Q: What does ωB97M-V/C-PCM//B3LYP-D4 with no outer waters and a literature proton hydration energy give for the half-reaction [Ge(OH)3(H2O)2]⁺(aq) + 2 e⁻ → [Ge(OH)3]⁻(aq) + 2 H2O (remark: the same calculation in ωB97M-V/SMD missed its lab check)?
A: The standard reduction potential vs SHE is -0.06 V.

Q: What does r²SCAN-D4/SMD//B3LYP-D4 with no outer waters give for the aqueous half-reaction [RuO2F2(OH)]⁻ + H2O + 2 H⁺ + 2 e⁻ ⇌ [RuF2(OH)3(H2O)]⁻ (remark: the same calculation in ωB97M-V/SMD missed its lab check; the method's mean absolute error on like measurements is 0.26 V)?
A: The standard reduction potential vs SHE is 0.67 V.